Pd4Pt5 (Immm) by r2SCAN meta-GGA => unscreened plasma frequency 6.87 eV, rms Fermi velocity ⟨v_F²⟩^(1/2) 3.87 ×10⁵ m/s, ρ_0 × λ 4.94 ×10⁻¹⁶ Ω m², plasma frequency along the direction where it is lowest 6.71 eV, maximum Drude plasma frequency 7.16 eV, best-axis ρλ 4.48 ×10⁻¹⁶ Ω m²
Ir₃Co (Pm3̄m, no. 221) by r2SCAN meta-GGA => unscreened plasma frequency 5.25 eV, rms Fermi velocity ⟨v_F²⟩^(1/2) 3.96 ×10⁵ m/s, ρ_0 × λ 7.67 ×10⁻¹⁶ Ω m²
In2Ga3 (R-3m) by r2SCAN meta-GGA => unscreened plasma frequency 9.40 eV, rms Fermi velocity ⟨v_F²⟩^(1/2) 14.5 ×10⁵ m/s, ρ_0 × λ 8.30 ×10⁻¹⁶ Ω m², plasma frequency along the direction where it is lowest 8.15 eV, maximum Drude plasma frequency 9.97 eV, best-axis ρλ 7.33 ×10⁻¹⁶ Ω m²
Al₄PdLaGe₂ (R3̄m, no. 166) by r2SCAN meta-GGA => unscreened plasma frequency 3.43 eV, rms Fermi velocity ⟨v_F²⟩^(1/2) 6.84 ×10⁵ m/s, ρ_0 × λ 30.5 ×10⁻¹⁶ Ω m², plasma frequency along the direction where it is lowest 2.29 eV, maximum Drude plasma frequency 3.87 eV, best-axis ρλ 24.0 ×10⁻¹⁶ Ω m²